First-principles data

## ordered PbSe₀.₅Te₀.₅(100) [Pmmn], thickness t = 4.4 Å
HSE results
EA: 3.27 eV

## HfTiSi(010) [Pnma], thickness t = 9.1 Å
GGA-PBEsol results
near-Fermi-level density of states (DOS, window half-width ≈ 0.2 eV): 0.980 states/eV per atom

## PtGeSb [P2₁/c]
GGA-PBEsol results
mean atomic volume: 20.2 Å3/atom

## MgPbSnSe₃(11-20) [P3m1], thickness t = 4.1 Å
HSE results
surface energy σ: 0.12 J/m²

## SmPdP(11-20) [P6₃/mmc], thickness t = 6.2 Å
GGA-PBEsol results
calculated E_gap: 0.00 eV

## AgBi₃O₄Br₂ [Amm2], substitutional lead on the bismuth site (site 2 of 3), site fraction 1/9
HSE results
cell parameter a: 5.582 Å
b-axis length: 5.593 Å
lattice parameter c: 12.82 Å
average distance from the dopant site to its 4 nearest neighbors: 2.406 Å
volumetric strain based on volume per atom: 1.812 %

## AgAlTe₂ [I-42d], substitutional titanium on the aluminum site, with 25% titanium
PBEsol+SOC results
remark: doubtful
calculated largest energy gap near the Fermi level: 0.560 eV
measured: undoped AgAlTe2 (chalcopyrite, I-42d): band gap 2.27 eV (direct)

## LaPd₂O₄ [I4₁/a], neutral lanthanum antisite on the palladium site, 28 atoms/cell
TM results
near-Fermi-level density of states (DOS, window half-width ≈ 0.4 eV): 0.549 states/eV per atom